Computed values

compound	space group	system	method	remark	electron effective mass [m_0]
Al2InPSb2	Imm2, orthorhombic	-	vdW-DF-cx	doubtful	0.09
AlGa3S6	Cm	-	vdW-DF2	-	0.29
ordered Ga0.8Al0.2P0.6As0.4	R3m, rhombohedral	-	DFT-PBEsol	doubtful	0.15
Hg2Cd3ZnS6	P1, triclinic	-	DFT (LDA)	-	0.06
Sn2Mg2GeO8	C2, monoclinic	-	DFT-PBEsol	-	0.30
ordered ScSbSe1.5S1.5	Pm, monoclinic	-	BEEF-vdW	-	0.80
digallium pentatelluride (Ga2Te5)	Cmc21, orthorhombic	-	HISS	doubtful	0.31
WFeO4Cl	P4/nmm, tetragonal	2D form, N = 2 layers	TASK	not the ground state	1.39